DFT results

compound & space group & system & theory & remark & result \\
\hline
O4TiW & Cmmm & -1.5% isotropic strain within the (100) plane & DFT (PBEsol) & doubtful & shortest distance from O to its first shell of neighbours 1.950 Å \\
AsH8Na2O10P & Pm & - & r2SCAN meta-GGA & - & shortest distance from O to its first shell of neighbours 0.978 Å; longest distance from O to its first shell of neighbours 1.901 Å \\
MoO6W & P2_1 & - & DFT (PBEsol) & - & shortest distance from O to its first shell of neighbours 1.736 Å; longest distance from O to its first shell of neighbours 2.038 Å \\
Nb2O10TaV & Pm & - & DFT (PBEsol) & - & shortest distance from O to its first shell of neighbours 1.603 Å; longest distance from O to its first shell of neighbours 2.177 Å \\
Cd2MgO6Zn3 & P3m1 & -1% isotropic strain within the (0001) plane & DFT-LDA & doubtful & shortest distance from O to its first shell of neighbours 1.902 Å \\
O8Ti3Zr & P2/m & - & r2SCAN meta-GGA & - & shortest distance from O to its first shell of neighbours 1.961 Å; longest distance from O to its first shell of neighbours 2.120 Å \\
rubidium hydroxide & P2_1/m & +1.5% isotropic strain within the (010) plane & DFT (PBEsol) & doubtful & shortest distance from O to its first shell of neighbours 0.976 Å; longest distance from O to its first shell of neighbours 0.976 Å \\
HfTi2O6 & C2 & - & DFT (PBEsol) & - & shortest distance from O to its first shell of neighbours 1.804 Å; longest distance from O to its first shell of neighbours 1.944 Å \\
ZnSnO3 & R3m & +2.4% biaxial strain in the (0001) plane & rev-vdW-DF2 & doubtful & shortest distance from O to its first shell of neighbours 2.031 Å \\
M'-yttrium orthotantalate & P2/c & - & DFT (PBEsol) & - & shortest distance from O to its first shell of neighbours 1.876 Å; longest distance from O to its first shell of neighbours 1.983 Å \\
tetragonal perovskite barium titanium oxide & - & +0.75% isotropic strain within the (001) plane & DFT (PBEsol) & doubtful & shortest distance from O to its first shell of neighbours 1.857 Å \\
CdO3Zn2 & Cm & - & DFT (PBEsol) & - & shortest distance from O to its first shell of neighbours 1.932 Å; longest distance from O to its first shell of neighbours 2.173 Å \\
lanthanum lutetium oxide & P2_1/m & - & DFT (PBEsol) & - & shortest distance from O to its first shell of neighbours 2.161 Å; longest distance from O to its first shell of neighbours 2.453 Å \\
CaTiSiO5 & C2/c & - & DFT (PBEsol) & - & shortest distance from O to its first shell of neighbours 1.650 Å; longest distance from O to its first shell of neighbours 1.866 Å \\
CoO2Zn & Cm & - & DFT (PBEsol) & - & shortest distance from O to its first shell of neighbours 1.927 Å; longest distance from O to its first shell of neighbours 2.001 Å \\
wolframite-type scandium orthoniobate & - & +2% isotropic strain within the (001) plane & r2SCAN meta-GGA & doubtful & shortest distance from O to its first shell of neighbours 1.889 Å \\
Hf3O8Zr & P-4m2 & -3% biaxial strain in (001), no Poisson relaxation & DFT (PBE) & doubtful & shortest distance from O to its first shell of neighbours 2.053 Å \\
Ce3O8Zr & C2/c & - & DFT (PBEsol) & - & shortest distance from O to its first shell of neighbours 2.088 Å; longest distance from O to its first shell of neighbours 2.758 Å \\
MgO5Zn4 & Cm & - & DFT (PBE) & - & shortest distance from O to its first shell of neighbours 1.981 Å; longest distance from O to its first shell of neighbours 2.010 Å \\
Nb2O8VW & C2/m & - & DFT (PBE) & not the ground state & shortest distance from O to its first shell of neighbours 1.967 Å; longest distance from O to its first shell of neighbours 2.072 Å \\
HfTiO4 & P21/m & - & DFT (PBE) & - & shortest distance from O to its first shell of neighbours 1.955 Å; longest distance from O to its first shell of neighbours 2.326 Å \\
CO4Si & P2_1 & - & DFT (PBEsol) & - & shortest distance from O to its first shell of neighbours 1.370 Å; longest distance from O to its first shell of neighbours 1.633 Å \\
B-niobia & - & - & DFT (PBEsol) & - & shortest distance from O to its first shell of neighbours 1.804 Å; longest distance from O to its first shell of neighbours 2.198 Å \\
Y2Si2O7 & P21/m & - & DFT (PBEsol) & - & shortest distance from O to its first shell of neighbours 1.613 Å; longest distance from O to its first shell of neighbours 1.690 Å \\
CO6Si2 & C2 & - & DFT (PBE) & - & shortest distance from O to its first shell of neighbours 1.396 Å; longest distance from O to its first shell of neighbours 1.623 Å \\
CuMnO2 & C2/m & - & DFT (PBEsol) & not the ground state & shortest distance from O to its first shell of neighbours 1.821 Å; longest distance from O to its first shell of neighbours 1.931 Å \\
hafnium(IV) silicate & P2 & - & DFT (PBEsol) & - & shortest distance from O to its first shell of neighbours 1.617 Å; longest distance from O to its first shell of neighbours 1.929 Å \\
Co2LiO4 & P2/m & - & DFT (PBE) & - & shortest distance from O to its first shell of neighbours 1.883 Å; longest distance from O to its first shell of neighbours 2.143 Å \\
Ba2NbSnO6 & P4/mmm & -2.25% biaxial strain in the (001) plane, other dimensions held & DFT (PBEsol) & doubtful & shortest distance from O to its first shell of neighbours 2.022 Å; longest distance from O to its first shell of neighbours 2.137 Å \\
Ba2BiTaO6 & R-3 & +2.4% biaxial strain in the (10-10) plane, other dimensions held & DFT (PBEsol) & - & shortest distance from O to its first shell of neighbours 2.011 Å; longest distance from O to its first shell of neighbours 2.017 Å \\
GeSiO4 & Cc & - & r2SCAN meta-GGA & - & shortest distance from O to its first shell of neighbours 1.600 Å; longest distance from O to its first shell of neighbours 1.743 Å \\
N2OSiTi & Cc & - & r2SCAN meta-GGA & - & shortest distance from O to its first shell of neighbours 1.630 Å; longest distance from O to its first shell of neighbours 1.819 Å \\